Simulation summary

According to SevenNet-0 (machine-learned potential), MnTi$_2$S$_2$Se$_2$ (No. 12) has a G$_H$ of 31.62 GPa and a polycrystalline Young's modulus (Hill) of 80.11 GPa.